Simulation summary

crystal; symmetry; system; theory; result
FeAl; Pm-3m; (110) surface, 8.1 Å film; GGA-PBE; "mean distance to the nearest neighbour 2.504 Å; distance between the film's outermost nuclei 6.579 Å; shortest distance between two atoms 2.494 Å"
Sr4PdPb; Pmn21; (100) surface, 10.7 Å film; GGA-PBE; "mean distance to the nearest neighbour 3.122 Å; distance between the film's outermost nuclei 8.587 Å; shortest distance between two atoms 2.978 Å"
molybdenum sulfoselenide; C2/m; free-standing 2D crystal, 2 monolayers; PBE+D3(BJ); "mean distance to the nearest neighbour 2.441 Å; height between the outermost atoms 9.739 Å; mean spacing of the layers 6.290 Å"
YScInN3; P3m1; (11-20) surface, 10.0 Å film; GGA-PBEsol; "mean distance to the nearest neighbour 2.170 Å; distance between the film's outermost nuclei 8.475 Å; shortest distance between two atoms 2.043 Å"
W; -; (110) film, about 11 Å thick, with Ta for the outermost W; GGA-PBE; "mean distance to the nearest neighbour 2.753 Å; height between the outermost atoms 9.061 Å; distance from a replaced site to the nearest atom of the rest of the film 2.786 Å"
Pt3S2Se4; C2/m; free-standing 2D crystal, 1 layer thick; PBE+D3(BJ); "mean distance to the nearest neighbour 2.457 Å; height between the outermost atoms 2.683 Å; lattice constant a 3.646 Å; lattice constant b 18.96 Å"
iron monoantimonide; P6_3/mmc; (11-20) slab, thickness t = 4.0 Å; GGA-PBE; "mean distance to the nearest neighbour 2.542 Å; distance between the film's outermost nuclei 2.853 Å; shortest distance between two atoms 2.502 Å"
Cd2ZnTe3; I-4m2; (100) slab, thickness t = 6.7 Å; GGA-PBEsol; "mean distance to the nearest neighbour 2.686 Å; distance between the film's outermost nuclei 4.956 Å; shortest distance between two atoms 2.589 Å"
CdZnTe2; I-42d; (110) slab, thickness t = 4.4 Å; GGA-PBEsol; "mean distance to the nearest neighbour 2.606 Å; distance between the film's outermost nuclei 2.935 Å; shortest distance between two atoms 2.553 Å"
TaSiC2; P63mc; (10-10) surface, 11.1 Å film; GGA-PBEsol; "mean distance to the nearest neighbour 1.922 Å; distance between the film's outermost nuclei 10.12 Å; shortest distance between two atoms 1.824 Å"
alpha-SnO; P4/nmm; sheet, 5 layers; PBE+D3(BJ); "mean distance to the nearest neighbour 2.244 Å; height between the outermost atoms 21.46 Å; mean spacing of the layers 4.778 Å"
HfTa2C3; Immm; (010) surface, 9.0 Å film; r²SCAN; "mean distance to the nearest neighbour 2.168 Å; distance between the film's outermost nuclei 6.825 Å; shortest distance between two atoms 2.057 Å"